Q: What does GGA-PBE give for YRh3 (Pm-3m, cubic)?
A: The mass density is 9.98 g/cc, the energy above the convex hull of competing phases is 94 meV/atom, the E_coh is 5.81 eV per atom and the D(E_F) is 1.01 per eV per atom.

Task: estimate the r²SCAN result for NaBiS2 (R-3m).
Answer: mass density 5.14 g/cc, energy above the convex hull of competing phases -95 meV/atom and E_coh 3.20 eV per atom

Task: estimate the r2SCAN+U result for Ni3O4 (C2/m, monoclinic).
Answer: mass density 5.79 g/cc and D(E_F) 0.193 per eV per atom

Q: What does r²SCAN give for SrCa2MgSn2 (I-42d, tetragonal)?
A: The mass density is 3.40 g/cc, the energy above the convex hull of competing phases is 146 meV/atom and the E_coh is 2.95 eV per atom.

Q: What does r²SCAN give for ScAl(BO3)2 (P312)?
A: The mass density is 3.47 g/cc, the energy above the convex hull of competing phases is 84 meV/atom and the E_coh is 6.74 eV per atom.

Task: estimate the r²SCAN result for Hf4SnB2Te (P-6m2, hexagonal).
Answer: mass density 10.91 g/cc, E_coh 6.15 eV per atom and D(E_F) 0.36 per eV per atom

Q: What does r2SCAN+rVV10 give for AlSeCl (P21/c, monoclinic)?
A: The mass density is 2.98 g/cc, the energy above the convex hull of competing phases is 28 meV/atom and the E_coh is 3.94 eV per atom.
Experimentally, AlSeCl (monoclinic, P21/m) has a density of 2.43 g/cm³.

Q: What does r2SCAN+rVV10 give for Tl3As2Cl9 (P-3m1, trigonal)?
A: The mass density is 4.81 g/cc, the energy above the convex hull of competing phases is -7 meV/atom and the E_coh is 2.83 eV per atom.